DFT results

Within r2SCAN, tetragonal O6 Pb2 Ti1 Zr1 (space group No. 123) (on the lattice of Ba2ZrTiO6) is found to have an average nearest-neighbor distance of 2.172 Å and an average distance from the Pb site to its 12 nearest neighbors of 2.906 Å.
cubic Cu1 Zr1 (space group No. 221) (+1% uniaxial strain along [110], other dimensions held) was studied in r2SCAN, where its average nearest-neighbor distance equals 2.819 Å, its minimum distance from Zr to its nearest neighbors equals 2.819 Å and its maximum first-shell bond length around zirconium equals 2.838 Å.
orthorhombic Al3 In3 N8 Sc2 (space group No. 35) (+1.5% shear strain between [100] and [001]) was studied in PBE, where its average nearest-neighbor distance equals 2.016 Å, its minimum distance from In to its nearest neighbors equals 2.161 Å and its maximum first-shell bond length around indium equals 2.189 Å.
Within PBEsol, Zn2Sn3O8 (space group P63mc) (-3% biaxial strain in the (0001) plane, other dimensions held) is found to have an average nearest-neighbor distance of 1.988 Å, a minimum distance from O to its nearest neighbors of 1.947 Å and a maximum first-shell bond length around oxygen of 2.198 Å.